First-principles data

Crystal  Space group  Case  Theory  Remark  Result
yttrium vanadium oxide (Y2V2O7)  C2/m  S_O defect (site 3 of 3), 1 out of 21  HSE06  doubtful: it includes the strain energy of another functional's geometry  substitution energy 2.16 eV
La-Ti-Ga compound LaTi2Ga4  -  (100) film, roughly 14 angstroms thick, using the ordered phase's crystallographic axes, outermost gallium atoms replaced by indium  PBEsol  -  density of states within about 0.2 eV of the Fermi level 1.092 states/eV per atom
Br6 Cs1 Ge1 Sb1(11-20) surface  P312  d_slab = 10.8 Å  r2SCAN  -  electron affinity 3.79 eV
As1 Ge3 P2  C2/m  sheet, 1L  rVV10  -  ionization potential 5.64 eV
Co2Ni3  R-3m  (10-11) surface, 8.4 Å film  r2SCAN  -  density of states within about 0.2 eV of the Fermi level 1.000 states/eV per atom; spin polarisation near the Fermi level -72.34 %; largest spin moment on one atom 2.098 μB
Ti6PtTe2  P-62m  (10-10) surface, 6.2 Å film  PBEsol  -  density of states within about 0.2 eV of the Fermi level 1.652 states/eV per atom
La-Pd-Ag-Al compound LaPdAgAl2  Cmme  Ga_Al defect (5-fold site), 1 out of 12  PET-OMat-S (machine-learned potential)  -  substitution energy 0.07 eV
Ag1 C1 N1 O1  P21/m  Sb_O defect, 1 out of 8  HSE06+D3(BJ)  doubtful: the result may have an error that comes from the set-up or the analysis  largest spin moment on one atom 0.131 μB
Ag3PSe4  Pmn21  (100) surface, 7.8 Å film  HSE06  -  calculated band gap 2.45 eV
cubic cesium silver iron chloride(110) surface  -  d_slab = 10.7 Å  PBEsol  not the ground state  work function 5.61 eV
Ga4 S2 Se1 Te1  -  sheet  HSEsol  doubtful  electron affinity 3.61 eV
Sc2NbB6  P6/mmm  -  BLYP  -  formation energy -0.83 eV per atom
Ge1 Mn2 Rh2 Ru2 Si1  P-4m2  -  PET-OMat-S (machine-learned potential)  -  volume 13.5 Å³ per atom
YbCu2Si2  I4/mmm  (100) surface, 3.9 Å film  r2SCAN+SOC  doubtful  density of states within about 0.2 eV of the Fermi level 2.264 states/eV per atom
Mg-Pd-Al compound Mg2Pd5Al  Pbam  -  r2SCAN  -  formation energy -0.77 eV per atom
Fe-Pd-Ni compound FePd2Ni5  C2/m  -  r2SCAN  -  volume 12.1 Å³ per atom
potassium tantalum iron oxide (K3Ta2FeO9)  P-3m1  Vac_K^{0} defect (site 1 of 2), 30-atom supercell  PBEsol  -  density of states within about 0.4 eV of the Fermi level 0.284 states/eV per atom; spin polarisation near the Fermi level -45.68 %; net spin moment of the cell 6.998 μB; largest spin moment on one atom 2.078 μB
titanium nickel phosphide (Ti4Ni2P3)  Amm2  (010) facet, d_slab = 21.4 Å  HSE06  -  density of states within about 0.2 eV of the Fermi level 0.381 states/eV per atom
Fe-Pt-Pd-Ni compound Fe3PtPd3Ni5  Pm  Pt_Fe^{0} defect (next to 6 Ni, 4 Pd and 2 Pt), 24-atom supercell  PBEsol  -  density of states within about 0.4 eV of the Fermi level 0.939 states/eV per atom; spin polarisation near the Fermi level -48.88 %; net spin moment of the cell 24.32 μB; largest spin moment on one atom 3.070 μB
GdCuOSe  P4/nmm  (100) surface, 7.8 Å film  HISS  -  ionization potential 4.42 eV
tin lead selenide (Sn5Pb3Se8)  Cm  -  r2SCAN+rVV10  doubtful: it includes the strain energy of another functional's geometry  formation energy -0.54 eV per atom
NbCoAl  I4mm  Hf substituting for Nb, 1 in 9  HSE06  -  density of states within about 0.4 eV of the Fermi level 0.333 states/eV per atom; spin polarisation near the Fermi level -8.23 %; net spin moment of the cell 15.28 μB; largest spin moment on one atom 1.810 μB
CsK4H5  C2/m  (010) surface, 8.1 Å film  HSEsol  -  calculated smallest direct gap 3.334 eV
Ta-V-Fe compound Ta2VFe3  P63/mmc  -  r2SCAN  doubtful  lattice constant a 4.894 Å; lattice constant c 7.961 Å